First-principles data

WC gives SrMgZn2Si2 in P-3m1 an electronic density of states near the Fermi level (within about 0.2 eV) of 0.173 states/eV per atom.
rev-vdW-DF2 gives tetragonal HfSeTa in No. 129 an electronic density of states near the Fermi level (within about 0.2 eV) of 0.619 states/eV per atom.
DFT-HSE06 predicts that the trigonal Ru3ScSn2 (10-10) surface in No. 164 (11.7 Å thick) has an electronic density of states near the Fermi level (within about 0.2 eV) of 0.331 states/eV per atom.
DFT-PBEsol predicts that the (010) surface of TaNbMoP3 in Cm (9.8 Å film) has an electronic density of states near the Fermi level (within about 0.2 eV) of 0.610 states/eV per atom.
DFT-HSE06 gives the B2 RuV (110) surface (8.4 Å thick) an electronic density of states near the Fermi level (within about 0.2 eV) of 0.638 states/eV per atom.
DFT-HSE06 gives the (110) surface of Nb2Mo3 in P4/mmm (6.7 Å film) an electronic density of states near the Fermi level (within about 0.2 eV) of 0.883 states/eV per atom.
r2SCAN+D3(BJ)-ATM gives the hexagonal MgPdY (10-10) surface in No. 189 (19.2 Å thick) an electronic density of states near the Fermi level (within about 0.2 eV) of 0.788 states/eV per atom.
N12 gives a (110)-oriented film of PdPtScZr (t ≈ 9 Å, outermost Pd atoms replaced with Ni) an electronic density of states near the Fermi level (within about 0.2 eV) of 0.856 states/eV per atom.
HISS predicts that the tetragonal CaPt2ScTi (100) surface in No. 119 (13.1 Å thick) has an electronic density of states near the Fermi level (within about 0.2 eV) of 0.555 states/eV per atom.
HSE12s+SOC gives the (110) surface of CrB-type YGe in Cmcm (7.9 Å film) an electronic density of states near the Fermi level (within about 0.2 eV) of 0.741 states/eV per atom.
DFT-r2SCAN gives the tetragonal AlPd5Zn4 (110) surface in No. 123 (8.6 Å thick) (remark: doubtful) an electronic density of states near the Fermi level (within about 0.2 eV) of 0.297 states/eV per atom.
DFT-r2SCAN gives the orthorhombic CoNi2Te2 (010) surface in No. 72 (20.7 Å thick) an electronic density of states near the Fermi level (within about 0.2 eV) of 0.630 states/eV per atom.
r2SCAN+rVV10 predicts that the (110) surface of FeW3 in Fm-3m (8.7 Å film) has an electronic density of states near the Fermi level (within about 0.2 eV) of 0.850 states/eV per atom, a spin polarisation near the Fermi level of 4.60 % and a maximum spin magnetic moment on a single atom of 2.611 μB.
DFT-PBEsol predicts that the orthorhombic CuLaNiY (010) surface in No. 38 (5.6 Å thick) has an electronic density of states near the Fermi level (within about 0.2 eV) of 0.949 states/eV per atom.
DFT-PBEsol gives the tetragonal In2Ni4Sr (100) surface in No. 140 (7.8 Å thick) an electronic density of states near the Fermi level (within about 0.2 eV) of 0.912 states/eV per atom.
DFT-PBEsol predicts that tetragonal MoTa in No. 129 has an electronic density of states near the Fermi level (within about 0.2 eV) of 0.647 states/eV per atom.
SOGGA gives a sheet of MnTa2S6 in C2/m (1 layer) an electronic density of states near the Fermi level (within about 0.2 eV) of 0.327 states/eV per atom, a spin polarisation near the Fermi level of -58.81 % and a maximum spin magnetic moment on a single atom of 1.582 μB.
HISS predicts that trigonal Al2C2Hf3Nb in No. 156 has an electronic density of states near the Fermi level (within about 0.2 eV) of 0.230 states/eV per atom.
DFT-HSE06 predicts that the orthorhombic IrNiY2 (010) surface in No. 38 (3.9 Å thick) has an electronic density of states near the Fermi level (within about 0.2 eV) of 0.499 states/eV per atom.
DFT-r2SCAN predicts that V2Se in P4/nmm has an electronic density of states near the Fermi level (within about 0.2 eV) of 0.772 states/eV per atom.
DFT-r2SCAN predicts that the rhombohedral Ag4Al2Mg (0001) surface in No. 166 (13.9 Å thick) has an electronic density of states near the Fermi level (within about 0.2 eV) of 0.263 states/eV per atom.
WC predicts that the tetragonal CuGaPd (100) surface in No. 107 (4.6 Å thick) has an electronic density of states near the Fermi level (within about 0.2 eV) of 0.425 states/eV per atom.
r2SCAN+rVV10 gives a sheet of WReS2Se2 in Cm (1 layer) an electronic density of states near the Fermi level (within about 0.2 eV) of 0.472 states/eV per atom.
r2SCAN+SOC gives the tetragonal ordered Hf0.2Zr0.8C (110) surface in No. 139 (9.3 Å thick) an electronic density of states near the Fermi level (within about 0.2 eV) of 0.140 states/eV per atom.